Computed values

When the Zr$_{2}$CrZn(110) surface (P4/mmm) (6.9 Å film) is calculated with HSE06 (remark: doubtful: it includes the strain energy of another functional's geometry), the surface energy σ is 0.97 J/m².